[HSE06] O_i near the SiO₂/4H-SiC interface, polar (0001) and (000-1) faces, 3.9 Å deep in amorphous SiO₂, counted from interface 2 (C face (000-1) of 4H-SiC), coordinated by 2 Si at charge 0, by 2 Si at charge -2 (remark: one site in one model; its rebonding leaves an atom further out short of a bond; the defect moves or rebonds away from this site): total spin magnetic moment (q = -1) = 1 μ_B, shortest bond distance from the O atom, to a neighbouring Si, charge state -1 = 1.577 Å, net atomic charge on the O atom from IAO population analysis, charge state -1 = -0.93 e, Hirshfeld spin population of the most spin-polarized atom, C, charge state -1 = 0.60 μ_B
[HSE06] near-interface V_O–F defect in the o-HfO₂(100)/a-SiO₂ stack, 0.7 Å beyond interface 1, inside orthorhombic HfO₂ (remark: one site in one model): total spin magnetic moment (q = -1) = 0.00 μ_B, shortest bond distance from the F atom, to a neighbouring Hf, charge state -1 = 2.126 Å, net atomic charge on the F atom from IAO population analysis, charge state -1 = -0.50 e